DFT results

Li substituting for Pd in Mg4Pd3 (R-3) (1 in 12) was studied in r2SCAN (remark: doubtful), where its N(E) within ~0.4 eV of EF equals 0.363 states/eV per atom.